At the DFT (PBEsol) level, Hf3GeO (space group No. 63) shows a reflectance at 589 nm of 48.95 %, a refractive index at 589 nm of 3.140 and a refractive index at 193 nm of 1.818.
At the DFT (PBEsol) level, Ba2HfO4 (space group No. 139) ((110) in-plane biaxial strain of +1%) shows a strain normal to the (110) plane of -0.712 %.
At the r2SCAN+D3(BJ) level, C2HgN2 (space group No. 122) (shear strain of +1.5% between the [110] and [001] directions) shows a hole mass (harmonic mean over directions) of 2.277 m_e, an energy relative to the unstrained cell of 0.068 meV/atom and a shear stress of 0.062 GPa.
At the HISS level, AgSn4 (space group No. 68) shows a volume of 25 Å³ per atom.
According to hybrid DFT (HSE06), Pd3S (space group No. 63) (uniaxially strained by +3% along [100], zero transverse strain) has a density of states within about 0.2 eV of the Fermi level of 0.204 states/eV per atom, an energy relative to the unstrained cell of 8.659 meV/atom and a uniaxial stress, positive in tension of 5.693 GPa.
At the DFT (PBEsol) level, Mg2VO3 (space group No. 12) shows a net moment of 0.0 μB per atom.
At the hybrid DFT (HSE06) level, CoNiAgCu (space group No. 25) (uniaxially strained by +1% along [001], zero transverse strain) shows a calculated band gap of 0.0 eV.
At the SevenNet-0 (machine-learned potential) level, Cu2HgTiSeTe3 (space group No. 8) (remark: without LO-TO splitting) shows a top optical phonon of 274 cm⁻¹.
According to hybrid DFT (HSE06), Zr2Ti2S7Se (space group No. 8) has a calculated band gap of 0.6 eV.
According to DFT (PBEsol), Hf2Pt2GaBi (space group No. 115) has an elastic Debye temperature of 252.6 K.
At the r2SCAN+rVV10 level, TiNiAl4 (space group P2/c) (remark: doubtful: it includes the strain energy of another functional's geometry) shows an energy relative to the F222 order of -88.80 meV/atom.
According to DFT (r2SCAN), Ag3P11 (space group No. 8) has a median energy of the optical transitions of 4.201 eV.
According to DFT (r2SCAN), carbon diselenide (space group No. 64) has a calculated band gap of 2.0 eV.
At the OFR2 level, Zr4NiCu (space group No. 97) shows a calculated band gap of 0.0 eV.
At the PBE0 level, La3CuSiSe7 (space group No. 173) shows a calculated band gap of 3.1 eV.
At the DFT (r2SCAN) level, PdFeO2 (space group No. 166) (remark: doubtful: the cell may not be fully relaxed) shows a density of 7.474 g/cm³, a mean distance to the nearest neighbour of 1.962 Å, a lattice constant a of 2.864 Å, a lattice constant c of 18.23 Å and a mean distance from the Fe site to its 6 nearest neighbours of 1.945 Å.
At the DFT (r2SCAN) level, Mg6MnAs2 (space group P-62c) (remark: not the ground state) shows an energy of formation of -0.2 eV per atom.
At the hybrid DFT (HSE06) level, ordered PtSe0.125S0.875 (space group No. 1) shows a longest distance from S to its first shell of neighbours of 2.369 Å.
At the DFT (PBEsol) level, PtSiS (space group Pca21) shows a volume of 16 Å³ per atom.
At the Stillinger-Weber (force field) level, ordered CdSe0.2Te0.8 (space group No. 82) shows a volume of 33 Å³ per atom.
At the MGGAC level, C4H6N2S2Sn (space group No. 59) shows a calculated band gap of 4.7 eV.
At the DFT (r2SCAN) level, Zr6WSb2 (space group No. 189) shows an elastic constant C33 of 155.1 GPa, an elastic constant C44 of 71.37 GPa, a Poisson's ratio (Hill average) of 0.344, a longitudinal speed of sound in a polycrystal of 4.578 km/s, a transverse speed of sound in a polycrystal of 2.235 km/s and an elastic Debye temperature of 266.1 K.
According to DFT (r2SCAN), NbAlCo (space group P63/mmc) (on the lattice of NbRuCo) has a mean distance to the nearest neighbour of 2.507 Å and a mean distance from the Al site to its 14 nearest neighbours of 2.755 Å.
At the OFR2 level, Mg3Sc2Co2 (space group No. 12) (-0.8% uniaxial deformation along [001]) shows a density of states within about 0.2 eV of the Fermi level of 0.644 states/eV per atom.
According to r2SCAN+D3(BJ), selenium monoxide (space group No. 40) has a calculated smallest direct gap of 0.799 eV.
According to vdW-DF-C09, Al4N2AsBi (space group No. 156) (10 GPa) has a density of states within about 0.2 eV of the Fermi level of 0.218 states/eV per atom.
At the hybrid DFT (HSE06) level, Ga2Al4As5P (space group No. 156) shows a calculated band gap of 1.9 eV.
According to HISS, MnPtZn2 (space group No. 139) (3 GPa) has a calculated band gap of 0.0 eV.
According to G0W0+BSE, TlVF8 (space group No. 38) has a binding energy of the lowest direct exciton of 2.434 eV and an energy of the lowest bright exciton of 3.600 eV.
At the HSE06+D3(BJ) level, C32H16O6 (space group No. 14) (2 GPa) shows a calculated band gap of 1.5 eV.
According to PET-OMAD-S (machine-learned potential), La4Ge2SSe (space group No. 65) (1 GPa) has a volume of 28 Å³ per atom.
According to DFT (PBEsol), Sr3Zr2Se7 (space group I4/mmm) has a density of states within about 0.4 eV of the Fermi level of 0.171 states/eV per atom.